DFT results

According to HSE06 hybrid DFT, a near-interface Si dangling bond with three C back-bonds at nitrided SiO2 on polar-face 4H-SiC (0.7 Å into the 4H-SiC from interface 1, the Si face, (0001), of 4H-SiC against nitrided SiO2, total charge 0, reaction: Si-H + HF → Si-F + H2) (remark: one path at one site in one model; the products have a lower arrangement; not checked against measurements) has an energy of the final configuration relative to an isolated uncharged passivated centre and one HF molecule in vacuum of -0.76 eV.